Simulation summary

compound & symmetry & system & theory & remark & result \\
\hline
Al2CoZr6 & P-62m, No. 189 & +4.5% uniaxial strain along [11-20] & LDA & doubtful: the k-mesh, or the interpolation on it, may be too coarse & average DOS within approximately ±0.2 eV of the Fermi level 1.128 states/eV per atom \\
L12 CuAu3 & - & +1.5% biaxial strain in the (001) plane & PBEsol & - & average DOS within approximately ±0.2 eV of the Fermi level 0.262 states/eV per atom; average band velocity magnitude at E_F 8.990 10⁵ m/s \\
Al3NiPt & P3m1, No. 156 & - & r2SCAN & - & average DOS within approximately ±0.2 eV of the Fermi level 0.190 states/eV per atom \\
NbBiK2O6 & Pm, No. 6 & on the lattice of K2TaNbO6 & PBEsol & - & average DOS within approximately ±0.2 eV of the Fermi level 0.125 states/eV per atom \\
Cu2Zn & I4/mmm, No. 139 & - & PBEsol & - & average DOS within approximately ±0.2 eV of the Fermi level 0.293 states/eV per atom; average band velocity magnitude at E_F 10.92 10⁵ m/s \\
chromium(III) nitride & I4/mmm, No. 139 & on the lattice of MoN & LDA (VWN) & doubtful & average DOS within approximately ±0.2 eV of the Fermi level 0.766 states/eV per atom; average band velocity magnitude at E_F 3.425 10⁵ m/s \\
BiIn2F & P4/nmm, No. 129 & -1.6% biaxial strain in the (001) plane & r2SCAN+rVV10 & - & average DOS within approximately ±0.2 eV of the Fermi level 0.241 states/eV per atom \\
CuFeRe2 & Pmm2, No. 25 & -3.6% uniaxial strain along [001], other dimensions held & vdW-DF-cx & - & average DOS within approximately ±0.2 eV of the Fermi level 0.772 states/eV per atom; average band velocity magnitude at E_F 3.743 10⁵ m/s; spin polarisation near the Fermi level -4.78 %; highest spin moment of any atom 1.472 μ_B \\
Cu2NF & P-4m2, No. 115 & +3% biaxial strain in the (001) plane & SCAN & - & average DOS within approximately ±0.2 eV of the Fermi level 0.345 states/eV per atom; average band velocity magnitude at E_F 3.489 10⁵ m/s \\
AlPd3Zr2Cl2 & I-4m2, No. 119 & - & PBE+D3(BJ) & - & average DOS within approximately ±0.2 eV of the Fermi level 0.533 states/eV per atom \\
stannous telluride & R-3m, No. 166 & on the lattice of GeTe & PBEsol & doubtful & average DOS within approximately ±0.2 eV of the Fermi level 0.116 states/eV per atom \\
NiCrSe2 & P-3m1, No. 164 & +0.8% uniaxial strain along [1-100] & WC & - & average DOS within approximately ±0.2 eV of the Fermi level 0.604 states/eV per atom; spin polarisation near the Fermi level 53.29 %; highest spin moment of any atom 2.820 μ_B \\
ZrHf4C5 & R-3m, No. 166 & -2.25% biaxial strain in the (0001) plane & PBEsol & - & average DOS within approximately ±0.2 eV of the Fermi level 0.143 states/eV per atom; strain-induced change in total energy 22.05 meV atom⁻¹; avg. in-plane stress (+ = tension) -13.06 GPa \\
NiIr3Si4 & R3, No. 146 & on the lattice of Co3NiSi4 & PBE & - & average DOS within approximately ±0.2 eV of the Fermi level 0.251 states/eV per atom \\
Sn4Ni3Co & P2/m, No. 10 & - & PBEsol & - & average DOS within approximately ±0.2 eV of the Fermi level 0.561 states/eV per atom \\
ScY & P-6m2, No. 187 & -2.4% biaxial strain in the (0001) plane & PBEsol+SOC & - & average DOS within approximately ±0.2 eV of the Fermi level 2.025 states/eV per atom; average band velocity magnitude at E_F 2.167 10⁵ m/s \\
CuO & P42/mmc & - & LDA & - & average DOS within approximately ±0.2 eV of the Fermi level 0.540 states/eV per atom; average band velocity magnitude at E_F 3.062 10⁵ m/s \\
Ni2Bi2S3Se3 & R3 & - & LDA & - & average DOS within approximately ±0.2 eV of the Fermi level 0.651 states/eV per atom \\
AgSbPCl & Amm2, No. 38 & at 1.5 GPa & LDA & - & average DOS within approximately ±0.2 eV of the Fermi level 0.194 states/eV per atom \\
BiInPd4 & P-6m2, No. 187 & at 8 GPa & AM05 & - & average DOS within approximately ±0.2 eV of the Fermi level 0.459 states/eV per atom \\
Pd2HfTe4Se2 & P3m1, No. 156 & +1.6% biaxial strain in the (0001) plane & LDA (VWN) & - & average DOS within approximately ±0.2 eV of the Fermi level 0.475 states/eV per atom \\
bcc vanadium metal & - & - & WC & - & average DOS within approximately ±0.2 eV of the Fermi level 1.710 states/eV per atom; average band velocity magnitude at E_F 4.090 10⁵ m/s \\
WMoAgAl5 & P4/mmm & +3.6% biaxial strain in the (100) plane & LDA & - & average DOS within approximately ±0.2 eV of the Fermi level 0.239 states/eV per atom; strain-induced change in total energy 24.90 meV atom⁻¹; avg. in-plane stress (+ = tension) 6.909 GPa \\
half-Heusler SnAuMg & - & at 1.5 GPa & PBE & - & average DOS within approximately ±0.2 eV of the Fermi level 0.344 states/eV per atom; average band velocity magnitude at E_F 9.932 10⁵ m/s; direction-averaged Drude plasma frequency 6.490 eV; product of resistivity and electron mean free path, averaged over directions 12.38 10⁻¹⁶ Ω m² \\
orthorhombic nickel monogermanide & - & -1% biaxial strain in the (001) plane & LDA & - & average DOS within approximately ±0.2 eV of the Fermi level 0.321 states/eV per atom \\
WC-type tantalum(III) nitride & - & +3.6% uniaxial strain along [0001] & r2SCAN & - & average DOS within approximately ±0.2 eV of the Fermi level 0.027 states/eV per atom; strain-induced change in total energy 33.26 meV atom⁻¹; uniaxial tensile stress (negative in compression) 26.95 GPa \\
Re3B & Cmcm, No. 63 & -1% uniaxial strain along [100] & BLYP & - & average DOS within approximately ±0.2 eV of the Fermi level 0.538 states/eV per atom \\
AlVO3 & R32, No. 155 & - & PBEsol+U & doubtful: the cell isn't fully relaxed & average DOS within approximately ±0.2 eV of the Fermi level 0.556 states/eV per atom; spin polarisation near the Fermi level 100 %; highest spin moment of any atom 1.941 μ_B \\
CrZrN2 & P-3m1, No. 164 & - & MS2 & not the ground state & average DOS within approximately ±0.2 eV of the Fermi level 0.226 states/eV per atom; average band velocity magnitude at E_F 5.343 10⁵ m/s; spin polarisation near the Fermi level 19.06 %; highest spin moment of any atom 2.439 μ_B \\
SnAgF6 & P-1, No. 2 & - & PBEsol & - & average DOS within approximately ±0.2 eV of the Fermi level 0.735 states/eV per atom \\
HfMoN2 & P-3m1 & - & optB88-vdW & - & average DOS within approximately ±0.2 eV of the Fermi level 0.317 states/eV per atom \\
W2ZrN3 & I4/mmm, No. 139 & on the lattice of ZrTi2N3 & PBE & - & average DOS within approximately ±0.2 eV of the Fermi level 0.507 states/eV per atom \\